Calculated properties

[DFT-r2SCAN] Hf2CrMn3 [R-3m]: modulus of rigidity = 87.8 GPa, tensile modulus = 195 GPa, Poisson ratio (ν) = 0.11, ρ_calc = 10.2 g cm⁻³, modulus of hydrostatic compression = 82.9 GPa, elastic anisotropy (universal index) = 0.08
[DFT-r2SCAN] MnFeN2 [I-42d]: modulus of rigidity = 56.4 GPa, tensile modulus = 152 GPa, Poisson ratio (ν) = 0.35, ρ_calc = 5.35 g cm⁻³, modulus of hydrostatic compression = 165 GPa, elastic anisotropy (universal index) = 0.50
[DFT-r2SCAN] CaPtF6 [R-3]: modulus of rigidity = 14.3 GPa, tensile modulus = 34.0 GPa, Poisson ratio (ν) = 0.19, ρ_calc = 4.95 g cm⁻³, modulus of hydrostatic compression = 15.4 GPa, elastic anisotropy (universal index) = 6.8 [expt.: density = 4.86 g/cm³ (LiSbF6 type, powder)]
[r²SCAN+rVV10] Li2Mg[B6O7(OH)6]2·2H2O [P-1]: modulus of rigidity = 21.4 GPa, tensile modulus = 52.8 GPa, Poisson ratio (ν) = 0.24, ρ_calc = 2.08 g cm⁻³, modulus of hydrostatic compression = 26.8 GPa, elastic anisotropy (universal index) = 1.8
[DFT-r2SCAN] Sc4CTe2Se [P2/m]: modulus of rigidity = 57.0 GPa, tensile modulus = 140 GPa, Poisson ratio (ν) = 0.23, ρ_calc = 5.27 g cm⁻³, modulus of hydrostatic compression = 86.0 GPa, elastic anisotropy (universal index) = 0.15
[DFT-r2SCAN] YSc2Si4 [Immm]: modulus of rigidity = 69.1 GPa, tensile modulus = 170 GPa, Poisson ratio (ν) = 0.23, ρ_calc = 3.75 g cm⁻³, modulus of hydrostatic compression = 103 GPa, elastic anisotropy (universal index) = 0.46
[r²SCAN+rVV10] C10H16BrN3 [Cc]: modulus of rigidity = 3.6 GPa, tensile modulus = 9.7 GPa, Poisson ratio (ν) = 0.36, ρ_calc = 1.48 g cm⁻³, modulus of hydrostatic compression = 10.7 GPa, elastic anisotropy (universal index) = 2.2
[DFT-r2SCAN] Y2Ga3Sn3 [Pmmm]: modulus of rigidity = 27.5 GPa, tensile modulus = 72.5 GPa, Poisson ratio (ν) = 0.32, ρ_calc = 6.82 g cm⁻³, modulus of hydrostatic compression = 67.2 GPa, elastic anisotropy (universal index) = 0.44